Computed values

compound & space group & case & theory & remark & result & measured \\
\hline
Fe$_{2}$Co$_{2}$PtNi & Amm2 & +2% biaxial strain in the (001) plane & DFT-PBE & - & d$_{max}$ from Pt to its first coordination shell 2.945 Å; strain along the (001) plane normal -2.988 % & - \\
LuScInN3 & Imm2 & - & PET-OMAD-S (machine-learned potential) & - & lowest zone-centre optic mode frequency (negative when imaginary) 119.4 cm-1 & - \\
Mn$_{2}$CoFe & P4/mmm & - & DFT (LDA) & - & ΔH$_{f}$ 0.12 eV per atom & - \\
ordered Cd$_{0.5}$Zn$_{0.5}$S & P3m1 & -1.2% biaxial strain in the (10-10) plane & mBJ & - & m$_{h}$* (harmonic average over directions) 0.842 mₑ & - \\
BiSbSeTe$_{2}$ & - & nanosheet & DFT-r2SCAN & doubtful & conduction band minimum below the vacuum level 4.48 eV & - \\
Co2NiCu & Cm & - & EAM (force field) & - & lowest zone-centre optic mode frequency (negative when imaginary) 127.8 cm-1 & - \\
Ta$_{6}$AlSnC$_{4}$ & P$\bar{6}$m2 & - & PET-OMAD-S (machine-learned potential) & - & ΔH$_{f}$ -0.57 eV per atom & - \\
Sn2CS2 & I4/mmm & - & DFT (LDA) & - & ΔH$_{f}$ 0.53 eV per atom & - \\
NbC & Fm$\bar{3}$m & on the lattice of HfC & DFT-PBE & doubtful; without LO-TO splitting & highest Γ-point phonon frequency 401 cm-1 & unstrained NbC (Fm-3m): zone-centre TO phonon = 17 THz, or 567 cm⁻¹ (zone-centre optical mode, TO and LO not distinguished) \\
zinc-blende ZnS & F$\bar{4}$3m & -0.5% uniaxial strain along [110] & DFT-PBE & - & strain energy E$_{s}$ 0.178 meV/atom; uniaxial stress (+ tensile, − compressive) -0.456 GPa & - \\
MoFeCu$_{2}$ & Pmmm & - & EAM (force field) & doubtful: it relaxed to a cell whose proportions differ from the given one's by over 8% & atomic volume 13.3 A^3/atom & - \\
orthorhombic Ti$_{3}$Sn & - & +2% uniaxial strain along [010] & PET-OMat-S (machine-learned potential) & - & strain energy E$_{s}$ 2.110 meV/atom; uniaxial stress (+ tensile, − compressive) 1.944 GPa & - \\